Calculated properties

[LC-ωPBE] α-InCl (P213), on the r2SCAN+rVV10 structure: computed least direct gap = 6.79 eV
[HSEsol] CaZn2P2 (P-3m1): computed least direct gap = 1.88 eV
[vdW-DF3-opt2] stibnite-type Bi₂S₃: computed least direct gap = 1.26 eV; vs experiment: Bi2S3 (Pnma): smallest direct gap 1.7 eV (electrodeposited film)
[r²SCAN0] rynersonite (CaTa₂O₆): computed least direct gap = 6.27 eV